Simulation summary

HSE gives NiPt2Co3 (P3m1, #156) (same cell size and shape as Ru3Pt2Ni) a calculated band gap of 0.00 eV.
r²SCAN gives Hg2Cu4SiGeS4Se4 (P1, #1) ((010) in-plane biaxial strain of -1.6%) an energy relative to the unstrained cell of 4.711 meV/atom and a mean in-plane stress, positive in tension of -2.127 GPa.
MS2 predicts that FeSi-type cobalt monosilicide (remark: doubtful: it includes the strain energy of another functional's geometry) has an energy of formation of -0.46 eV/atom. In the lab, it shows a formation enthalpy of -100 kJ/mol (298 K).
WC predicts that L12 Fe3Ge has a net moment of 1.54 μB/atom. Measurements on Fe3Ge (Pm-3m) find a saturation moment per atom of 1.65 μB (cubic L1_2 (ε1), 0 K).
HLE17 gives CoFe2LuC (P4/mmm, #123) (same cell size and shape as ScFe2CoC) (remark: doubtful: a control may not isolate what it is meant to, or may not be quite as described) a density of states within about 0.2 eV of the Fermi level of 0.624 states/eV per atom and a spin polarisation near the Fermi level of -17.27 %.
HSE predicts that PuSb (Fm-3m) (+1.5% biaxial strain in the (001) plane) has a density of states within about 0.2 eV of the Fermi level of 0.168 states/eV per atom, a spin polarisation near the Fermi level of 58.05 % and a largest spin moment on one atom of 4.828 μB. As measured, unstrained PuSb (NaCl type, Fm-3m) has an ordered moment of 0.75 μB (for Pu, ferromagnetic phase).
GGA-PBEsol gives CoPd2Hf (P4/mmm, #123) a lattice constant a of 3.833 Å, a lattice constant c of 3.923 Å, a density of 12.97 g/cm³ and a mean distance to the nearest neighbour of 2.711 Å.
r²SCAN gives LiSrP (P6_3/mmc, #194) a volume of 22.3 Å³/atom.
MACE-MPA-0 (machine-learned potential) gives Sc2Pr2PbO7 (I4/mmm, #139) (remark: without LO-TO splitting) a top optical phonon of 641 cm-1.
GGA-PBEsol predicts that Au2TlKI4 (I222, #23) ((010) in-plane biaxial strain of -2.4%) has a hole mass (harmonic mean over directions) of 3.818 m_e, an energy relative to the unstrained cell of 2.747 meV/atom and a mean in-plane stress, positive in tension of -0.488 GPa.
GGA-PBEsol gives In2Sr3O5Te (P4/mmm, #123) a volume of 17.9 Å³/atom.
SCAN predicts that Au2Nb3 (I4/mmm, #139) ((001) in-plane biaxial strain of +1%) has a density of states within about 0.2 eV of the Fermi level of 0.644 states/eV per atom.
r²SCAN predicts that SnAg3Pt4 (I4/mmm, #139) (+2.4% biaxial strain in (110), no Poisson relaxation) (remark: doubtful: the k-mesh, or the interpolation on it, may be too coarse) has a density of states within about 0.2 eV of the Fermi level of 0.350 states/eV per atom.
r2SCAN-L gives WHf4Se5Te5 (P3m1, #156) (remark: doubtful: the average over energy may be far from the value at the Fermi level itself, and can even change the other way) a density of states within about 0.4 eV of the Fermi level of 0.306 states/eV per atom.
TASK gives MgAl2O4 spinel (Fd-3m) a mean electron mass of 0.43 m_e.
SCAN gives WTiN (P4/nmm, #129) a density of states within about 0.2 eV of the Fermi level of 0.602 states/eV per atom.